{"formula": "Ca4Zn2Cd2As3P", "sg": "Pm", "xc": "r2SCAN0", "remark": "doubtful: it includes the strain energy of another functional's geometry", "enthalpy of mixing ΔH_mix from the P2/m end members Ca2ZnCdP2 and Ca2ZnCdAs2 [meV per atom]": 3.961}